DFT results

Within r2SCAN meta-GGA, Y₆BS₅ in No. 12 is found to have an elastic modulus c46 of 21.5 GPa.

Within r²SCAN+rVV10, K₂GaAs₂ in No. 14 is found to have an E_form of -0.61 eV per atom.

The 151Eu Mössbauer spectrum of CsEuPSe₄ in No. 11 was studied in r²SCAN+rVV10, where its Eu Mössbauer isomer shift with respect to EuF₃ equals -12.3 mm/s, its europium nuclear quadrupole coupling e²Qq equals -9.83 mm/s, its EFG tensor eigenvalue Vzz for Eu equals -7.82 ×10²¹ V/m² and its ηQ(Eu) equals 0.41.

CoMn3N4 in I-42m was studied in r2SCAN meta-GGA, where its interband ε2 at 3 eV equals 9.7 and its interband ε2 at 5 eV equals 5.8.

Within r2SCAN meta-GGA, NbVIr2 in P4/mmm is found to have an average on-site plus induced spin moment μs per V of 1.55 Bohr magnetons.

MgZn(TeO3)2 in C2/c was studied in r2SCAN meta-GGA, where its Zn 3d electron count per atom (filled states) equals 9.9, its occupied Zn 3d band center relative to the valence band maximum equals -4.69 eV, its Te 5s electron count per atom (filled states) equals 1.3, its occupied Te 5s band center relative to the valence band maximum equals -8.14 eV, its Te 5p electron count per atom (filled states) equals 1.9 and its occupied Te 5p band center relative to the valence band maximum equals -4.48 eV.

Within r²SCAN+rVV10, SrInPuCl₆ in No. 163 is found to have a volume per atom of 32.9 A^3/atom.

Dy2Fe17C3 in R-3m was studied in r2SCAN meta-GGA (remark: metallic, and in good metals electrons carry most of the heat), where its B/G ratio equals 1.88, its longitudinal wave speed cL equals 5.76 km s⁻¹, its shear sound velocity equals 3.22 km s⁻¹, its average elastic wave velocity vm equals 3.58 km s⁻¹, its Debye temperature equals 460 K and its minimum lattice contribution to the thermal conductivity equals 1.3 W/(m·K).

Within r²SCAN+rVV10, C₄H₁₆N₂O₁₀ in No. 2 is found to have an electron effective mass m* of 3.30 m0.

Within r2SCAN meta-GGA, Zr3PtC in Imma is found to have a Re εr at 633 nm wavelength of 3.3 and an imaginary part of the dielectric function at 633 nm of 16.

Within r2SCAN meta-GGA, MgPtAg2 in P4/mmm is found to have a density of electronic states at εF of 0.24 per eV per atom.

Ti₂Pd₆Au in No. 12 was studied in r2SCAN meta-GGA, where its mean Bader charge on titanium atoms equals 1.58 e, its mean Bader charge on palladium atoms equals -0.42 e and its mean Bader charge on gold atoms equals -0.61 e.

ScCo6Al5 in Cmmm was studied in r2SCAN meta-GGA, where its Co–Al nearest-neighbor distance equals 2.45 angstrom and its Sc–Co nearest-neighbor distance equals 2.53 angstrom.

Within r2SCAN meta-GGA, LaNi₃As₂ in No. 12 is found to have a mean imaginary part of the interband dielectric function from 800 to 2500 nm of 32.

Within r2SCAN meta-GGA, Ti₂MoCo in No. 225 is found to have a relative change in magnetic moment per unit volumetric strain, (dM/M)/(dV/V) of 29.1 and a bulk modulus of 169 GPa.

Within r²SCAN+U, K₄Cr₂O₇ in No. 5 is found to have a local magnetic moment on Cr of 0.76 Bohr magnetons.

The 193Ir Mössbauer spectrum of NaPr2IrO6 in P21/c was studied in r2SCAN meta-GGA, where its Ir IS vs. Ir metal equals 0.04 mm/s.

BaPd₄Bi₁₂ in No. 204 was studied in r²SCAN+rVV10, where its ħω_p equals 3.86 eV, its √⟨v_F²⟩ equals 5.38 ×10⁵ m/s and its ρ0 × λ equals 19.4 ×10⁻¹⁶ Ω m².

TlPTeO₅ in No. 2 was studied in r2SCAN meta-GGA, where its electron effective mass m* equals 1.00 m0.

Within r²SCAN+U+rVV10, Cs₂SrVCl₆ in No. 225 is found to have a density of states effective mass for electrons of 3.5 m0, an effective DOS Nc (T = 300 K) of 1.7e+20 cm⁻³, an energy of the next same-spin conduction band above the lowest conduction band of 0.01 eV, an effective mass of a hole (m*h) of 8.4 m0, a hole DOS effective mass of 7.2 m0 and an effective valence band density of states (300 K) of 4.9e+20 cm⁻³.

Within r2SCAN meta-GGA, Ca₂PdZn₃Ga₄ in No. 115 is found to have a ħω_p of 5.92 eV, a √⟨v_F²⟩ of 8.00 ×10⁵ m/s, a ρ0 × λ of 11.7 ×10⁻¹⁶ Ω m², a lowest Drude plasma frequency of 4.77 eV, a maximum plasma energy ħω_p of 6.42 eV and a best-axis ρλ of 9.85 ×10⁻¹⁶ Ω m².

Within r²SCAN+U, MgFeAs2O7 in P21/c is found to have a volume per atom of 12.3 A^3/atom.

Within r2SCAN meta-GGA, Ag₂Cr₂TiS₆ in No. 162 is found to have a net magnetic moment μ of 0.00 Bohr magnetons per atom.

Within r²SCAN+rVV10, HBr phase III is found to have an elastic modulus c11 of 11.2 GPa, an elastic modulus c12 of 4.7 GPa, an elastic modulus c13 of 3.3 GPa, an elastic modulus c22 of 11.9 GPa, an elastic modulus c23 of 7.3 GPa and an elastic modulus c33 of 14.6 GPa.